DFT results

Q: What does DFT-PBEsol give for Ta5W [P-3m1, trigonal] (at 16 GPa)?
A: The V/N is 16.2 Å3/atom.